Ga₂In₆TeSe₇ [Cm, No. 8], nanosheet, 1-layer slab; HSE06+D3; mean distance to the nearest neighbour: 2.583 Å; height between the outermost atoms: 5.386 Å; lattice constant a: 3.995 Å; lattice constant b: 13.85 Å
CuCaAs [P6̄2m, No. 189], (101̄0)-oriented surface, 17.5-Å-thick slab; r2SCAN; mean distance to the nearest neighbour: 2.677 Å; distance between the film's outermost nuclei: 16.81 Å; shortest distance between two atoms: 2.526 Å